DFT results

Crystal, Case, Theory, Remark, Stable charge state throughout the Si band gap [e]
"Si_2O≡Si• dangling bond with added SH, near the HfSiO4/Si(001) interface", "0.6 Å deep in Si, interface 2, bottom Si(001)/HfSiO4 interface", HISS, one site in one model; shallow levels aren't counted; a lower structure may be missing, 0.00